DFT results

1. the Σ7 (321)[-111] symmetric tilt grain boundary in fcc Cu, pulled along its normal at 0 K with the lateral lattice held, 50-site bicrystal 4.4 Å across at its narrowest with boundaries 12 Å apart, 450 eV cutoff: r2SCAN average transverse stress at the maximum normal stress, tensile positive 9.8 GPa, τ_b at peak σ_n 0.2 GPa